Computed values

PBEsol gives Cs3TeH (#221) a highest zone-centre vibration of the computed cell of 774.3 cm⁻¹. r2SCAN gives Al_Mg in MgGa3 (#194) (substituted fraction x = 1/6) (remark: doubtful) a density of states within about 0.4 eV of the Fermi level of 0.415 states/eV per atom.